Calculated properties

Crystal  Symmetry  Functional  Remark  ΔE_f [eV atom⁻¹]
W3Si2Ge4  C2  SevenNet-0 (machine-learned potential)  -  -0.12
Sn3Se2  I4/mmm  LAK  doubtful: it includes the strain energy of another functional's geometry  0.06
monoclinic KLaSn2O6  C2/m  PBEsol  -  -2.07
monoclinic FeB2O4  C2/c  HSE06  not the ground state  -2.25
tetragonal CaRhNiSn2  I-4m2  HSE06  -  -0.51
hexagonal BaAg2Ge3  P6/mmm  optB88-vdW  -  -0.19
tetragonal Sn8CSi  I-4  r2SCAN  -  0.26
ScMoCr4  F-43m  PBEsol  -  0.04
monoclinic InAl2NSb2  Cm  r2SCAN  -  -0.29
trigonal VWSi2C4  P3m1  r2SCAN  -  -0.01
cubic Sc2PdAg  Fm-3m  HSE06  doubtful: it includes the strain energy of another functional's geometry  -0.66
monoclinic AgTaNb2W4  C2/m  BEEF-vdW  -  0.23
tetragonal Ti2W2N3  I4/mmm  LDA  -  -1.38
rhombohedral MgHg2Zn4O7  R3m  SOGGA  doubtful: it includes the strain energy of another functional's geometry  -1.20
Al2IBr  C2/m  HSE06+D3(BJ)  -  -0.57
AlNb2B6  P6/mmm  PBEsol  -  -0.52